Simulation summary

Compound	System	Method	Remark	Result
melt-quenched amorphous InGaZnO4 (quench rate 270 K/ps)	Ga atom (bonded to 4 O; 3.28 Å from the defect) at an O vacancy holding one H (charge -1; as H on metal; the missing O was bonded to 1 In, 1 Ga and 2 Zn; nearest metals Ga at 1.9 Å, Zn at 2.4 Å, Zn at 2.5 Å, In at 2.9 Å and Ga at 3.4 Å)	HSE06 on r2SCAN geometries	such values missed their lab check; a learned potential made the glass; it may ionize in a larger cell; metals trap two of the electrons, and in HSE06 such forms are almost never as stable as charge +1	⁷¹Ga QCC (C_Q) -9.5 MHz
amorphous ternary oxide containing indium and gallium in a mole ratio of 1 to 2	Ga atom (bonded to 4 O; to 5 O without the defect; 2.16 Å from the defect) at an O vacancy holding one H (charge +1; as H on metal; the missing O was bonded to 4 Ga; nearest metals Ga at 1.8 Å, Ga at 2.0 Å, Ga at 2.2 Å, Ga at 2.2 Å and Ga at 3.3 Å)	r2SCAN meta-GGA	such values missed their lab check; a learned potential made the glass	⁷¹Ga QCC (C_Q) 18.2 MHz; η (EFG) 0.32
amorphous ternary oxide containing indium and gallium in a mole ratio of 1 to 5	Ga atom (bonded to 4 O; 3.55 Å from the defect) at an O vacancy (charge +2; the missing O was bonded to 3 Ga; nearest metals Ga at 2.1 Å, Ga at 2.6 Å, Ga at 2.7 Å, Ga at 3.1 Å and Ga at 3.4 Å)	r2SCAN meta-GGA	such values missed their lab check; a learned potential made the glass; includes a lasting rearrangement of the glass	⁷¹Ga QCC (C_Q) -18.4 MHz; η (EFG) 0.15
amorphous InGaZnO_x (In/Ga/Zn molar ratio 4/1/1)	Ga atom (neighbours O at 1.81, 1.82, 1.85 and 1.86 Å; nearest metal In at 3.02 Å; 2.65 Å from the defect) at interstitial H (charge +1; as a hydroxyl; nearest metals Zn at 2.5 Å, In at 2.6 Å, Ga at 2.6 Å, In at 2.7 Å and In at 3.0 Å)	r2SCAN meta-GGA	such values missed their lab check; a learned potential made the glass	⁷¹Ga QCC (C_Q) 17.5 MHz; η (EFG) 0.74
amorphous Ga2O3	Ga atom (bonded to 5 O; to 4 O without the defect; 2.56 Å from the defect) at interstitial H (charge -1; as a hydroxyl; nearest metals Ga at 2.6 Å, Ga at 2.6 Å, Ga at 2.8 Å, Ga at 2.8 Å and Ga at 2.9 Å)	LAK on r2SCAN geometries	such values missed their lab check; a learned potential made the glass; metals trap two of the electrons, and in HSE06 such forms are almost never as stable as charge +1	⁷¹Ga QCC (C_Q) 15.5 MHz
amorphous InGaZnO_x (In/Ga/Zn molar ratio 1/3/2)	Ga atom (neighbours O at 1.79, 1.81, 1.87 and 2.11 Å; nearest metal Ga at 3.13 Å; 3.92 Å from the defect) at an O vacancy (charge +2; the missing O was bonded to 3 Ga; nearest metals Ga at 1.9 Å, Ga at 1.9 Å, Ga at 2.4 Å, Zn at 2.7 Å and Zn at 3.1 Å)	HSE06 on r2SCAN geometries	such values missed their lab check; a learned potential made the glass; the sign means little, as η is near 1	⁷¹Ga QCC (C_Q) 26.0 MHz; η (EFG) 0.97
amorphous ternary oxide containing gallium and zinc in a mole ratio of 5 to 1	Ga atom (bonded to 4 O; 3.60 Å from the defect) at interstitial H (charge -1; as H on metal; nearest metals Ga at 1.6 Å, Ga at 2.5 Å, Ga at 2.8 Å, Ga at 3.0 Å and Ga at 3.3 Å)	HSE06 on r2SCAN geometries	such values missed their lab check; a learned potential made the glass; usually not the lowest form at this charge	⁷¹Ga QCC (C_Q) -17.8 MHz
amorphous InGaZnO_x (In/Ga/Zn molar ratio 1/1/2)	Ga atom (bonded to 4 O at 1.82 to 1.84 Å), no defects, quench #5	LAK on r2SCAN geometries	such values missed their lab check; a learned potential made the glass	⁷¹Ga QCC (C_Q) -7.3 MHz
amorphous InGaZnO_x (In/Ga/Zn molar ratio 1/3/6)	Ga atom (bonded to 4 O; 3.54 Å from the defect) at an O vacancy (charge 0; the missing O was bonded to 1 In, 1 Ga and 1 Zn; nearest metals Ga at 1.7 Å, In at 1.8 Å, Zn at 2.5 Å, Zn at 3.3 Å and Zn at 3.5 Å)	r2SCAN meta-GGA	such values missed their lab check; a learned potential made the glass	⁷¹Ga QCC (C_Q) 15.2 MHz; η (EFG) 0.12
amorphous In-Ga oxide (In:Ga = 1:1)	Ga atom (bonded to 4 O at 1.81 to 1.85 Å), defect-free, quenched sample 3	LAK on r2SCAN geometries	such values missed their lab check; a learned potential made the glass; the sign means little, as η is near 1	⁷¹Ga QCC (C_Q) -5.7 MHz
amorphous ternary oxide containing gallium and zinc in a mole ratio of 1 to 2	Ga atom (bonded to 4 O; 3.57 Å from the defect) at an O vacancy (charge 0; the missing O was bonded to 1 Ga and 2 Zn; nearest metals Ga at 1.5 Å, Zn at 1.6 Å, Zn at 2.0 Å, Ga at 3.1 Å and Zn at 3.6 Å)	r2SCAN meta-GGA	such values missed their lab check; a learned potential made the glass	⁷¹Ga QCC (C_Q) 12.3 MHz; η (EFG) 0.76
amorphous InGaZnO_x (In/Ga/Zn molar ratio 2/1/2)	Ga atom (bonded to 5 O; 2.77 Å from the defect) at interstitial H (charge -1; as a hydroxyl; nearest metals Zn at 2.4 Å, Ga at 2.5 Å, Ga at 2.6 Å, In at 2.8 Å and Ga at 2.8 Å)	r2SCAN meta-GGA	such values missed their lab check; a learned potential made the glass; the structure isn't a minimum in HSE06; it may ionize in a larger cell; metals trap two of the electrons, and in HSE06 such forms are almost never as stable as charge +1; includes a lasting rearrangement of the glass	⁷¹Ga QCC (C_Q) 7.8 MHz; η (EFG) 0.31
amorphous ternary oxide containing gallium and zinc in a mole ratio of 2 to 1	Ga atom (bonded to 4 O; 3.37 Å from the defect) at an O vacancy holding one H (charge +1; as H on metal; the missing O was bonded to 2 Ga and 1 Zn; nearest metals Ga at 1.8 Å, Zn at 2.2 Å, Ga at 2.8 Å, Ga at 3.1 Å and Ga at 3.3 Å)	HSE06 on r2SCAN geometries	such values missed their lab check; a learned potential made the glass	⁷¹Ga QCC (C_Q) -13.7 MHz
amorphous In-Ga-Zn oxide (In:Ga:Zn = 2:2:1)	Ga atom (bonded to 4 O; 3.59 Å from the defect) at interstitial H (charge +1; as a hydroxyl; nearest metals Ga at 2.3 Å, Zn at 2.5 Å, Zn at 2.9 Å, In at 3.0 Å and In at 3.1 Å)	r2SCAN meta-GGA	such values missed their lab check; a learned potential made the glass	⁷¹Ga QCC (C_Q) 14.8 MHz; η (EFG) 0.60
amorphous Ga-Zn oxide (Ga:Zn = 1:1)	Ga atom (bonded to 4 O at 1.82 to 1.93 Å), defect-free, quenched sample 1	r2SCAN with semicore states	such values missed their lab check; a learned potential made the glass	⁷¹Ga QCC (C_Q) -25.1 MHz
amorphous InGaZnO_x (In/Ga/Zn molar ratio 2/1/1)	Ga atom (bonded to 4 O; 3.52 Å from the defect) at interstitial H (charge +1; as a hydroxyl; nearest metals Ga at 2.3 Å, In at 2.4 Å, Ga at 2.5 Å, Ga at 2.8 Å and In at 3.0 Å)	LAK on r2SCAN geometries	such values missed their lab check; a learned potential made the glass	⁷¹Ga QCC (C_Q) -20.3 MHz
amorphous InGaZnO_x (In/Ga/Zn molar ratio 1/4/1)	Ga atom (bonded to 4 O at 1.82 to 1.88 Å), no defects, quench #1	r2SCAN with semicore states	such values missed their lab check; a learned potential made the glass	⁷¹Ga QCC (C_Q) 19.7 MHz
amorphous InGaZnO_x (In/Ga/Zn molar ratio 1/2/1)	Ga atom (bonded to 4 O and 1 H; to 4 O without the defect; 1.75 Å from the defect) at an O vacancy holding one H (charge -1; as H on metal; the missing O was bonded to 1 In, 2 Ga and 1 Zn; nearest metals Ga at 1.8 Å, In at 2.0 Å, In at 2.2 Å, Zn at 2.5 Å and In at 3.2 Å)	HSE06 on r2SCAN geometries	such values missed their lab check; a learned potential made the glass; the structure isn't a minimum in HSE06; metals trap two of the electrons, and in HSE06 such forms are almost never as stable as charge +1	⁷¹Ga QCC (C_Q) 11.7 MHz
amorphous In-Ga-Zn oxide (In:Ga:Zn = 4:2:3)	Ga atom (bonded to 5 O; 3.43 Å from the defect) at an O vacancy (charge 0; the missing O was bonded to 3 In and 1 Zn; nearest metals In at 1.9 Å, In at 2.2 Å, Zn at 2.3 Å, In at 2.3 Å and Zn at 3.2 Å)	r2SCAN meta-GGA	such values missed their lab check; a learned potential made the glass; it may ionize in a larger cell	⁷¹Ga QCC (C_Q) 11.8 MHz; η (EFG) 0.34
amorphous In-Ga oxide (In:Ga = 3:1)	Ga atom (with a share of the trapped electrons; neighbours O at 1.87, 2.00, 2.04 and 2.08 Å; nearest metal In at 2.64 Å; 1.99 Å from the defect) at an O vacancy (charge 0; the missing O was bonded to 1 In and 2 Ga; nearest metals Ga at 2.0 Å, In at 2.0 Å, Ga at 2.7 Å, Ga at 3.2 Å and In at 3.5 Å)	LAK on r2SCAN geometries	such values missed their lab check; a learned potential made the glass	⁷¹Ga QCC (C_Q) -11.5 MHz; η (EFG) 0.11